Computed values

Calculations on a Ga atom (bonded to 4 O at 1.80 to 1.89 Å) in InGaZnO₄ (amorphous, quench rate = 3 K/ps) (melt-quench model no. 2, without defects) with r2SCAN with semicore states (remark: such values missed their lab check; a learned potential made the glass) yield a ⁷¹Ga quadrupolar coupling constant C_Q of 20.5 MHz.